Computed values

At the r²SCAN+rVV10 level, vanadium incorporated on the Mn sublattice in Mn1 Na2 O6 Te1 (space group R3, No. 146) (site fraction 1/4) shows a net spin moment of the cell of 10 μB and a largest spin moment on one atom of 2.629 μB.
According to rVV10, F substituting for O in NiC4N2H8O4 (space group C2/m) (1 in 8) (remark: doubtful: the cell isn't fully relaxed) has a net spin moment of the cell of 5 μB and a largest spin moment on one atom of 1.592 μB.
According to r²SCAN+D3(BJ), a Fe<sub>Te</sub> center in hexagonal GaTe (space group P6<sub>3</sub>/mmc, No. 194) (site fraction 1/16) (remark: doubtful: the moment doesn't fit the electron count, so bands are partly filled on this k-mesh) has a net spin moment of the cell of 3.685 μB and a largest spin moment on one atom of 3.341 μB.
According to r²SCAN0, a Se<sub>P</sub> center in Al4 As1 P1 Sb2 (space group Amm2, No. 38) (site fraction 1/4) (remark: doubtful) has a net spin moment of the cell of 0.500 μB and a largest spin moment on one atom of 0.030 μB.
According to GGA-PBEsol, a neutral v<sub>Na</sub> center (site 1 of 2) in Cl6 K1 Na2 Y1 (space group R3, No. 146) (30-atom supercell) has a net spin moment of the cell of 1 μB and a largest spin moment on one atom of 0.202 μB.
At the r²SCAN level, a neutral v<sub>Si</sub> center in Lu2 O7 Si2 (space group P2<sub>1</sub>/c, No. 14) (44-atom supercell) shows a net spin moment of the cell of 4 μB and a largest spin moment on one atom of 0.953 μB.
According to SCAN+rVV10, vanadium incorporated on the Ga sublattice (site 2 of 2) in 3R-GaSe (x_V = 25%) (remark: doubtful: the moment doesn't fit the electron count, so bands are partly filled on this k-mesh) has a net spin moment of the cell of 2.445 μB and a largest spin moment on one atom of 2.292 μB.
According to r²SCAN, Zn substituting for Li (site 2 of 2) in Li2CoSnS4 (space group Pc) (1 in 8) has a net spin moment of the cell of 11 μB and a largest spin moment on one atom of 2.381 μB.